When an added W atom (bonded to 6 O at 1.74 to 2.60 Å; 6.7 Å into the amorphous InGaZnO4 from the interface) at W on Ga's site with added H (charge +4; 5.9 Å into the amorphous InGaZnO4 from the interface) in a stack of amorphous SiO2 on an amorphous InGaZnO4 substrate (structural model 2) is calculated with HSE06 (remark: one small model of the interface; includes a wider rearrangement of the stack), the ground-state intrinsic atomic orbital (IAO) charge on the tungsten atom is 2.00 e.